GFN1-xTB (tight binding) predicts that ZrNbMo2S8 [P3m1] (remark: doubtful: it relaxed to a cell whose proportions differ from the given one's by over 8%) has an electronic DOS in a window of about ±0.4 eV centered on the Fermi energy of 0.356 states/eV per atom.

DFT-LDA predicts that In6Te7Se [C2/m] (close pair) has an electronic DOS in a window of about ±0.4 eV centered on the Fermi energy of 0.264 states/eV per atom.